First-principles data

The (001) surface of tetragonal scheelite BiVO4 in I41/a (5.9 Å film) was studied in DFT (PBE), where its E_surf equals 0.24 J m⁻².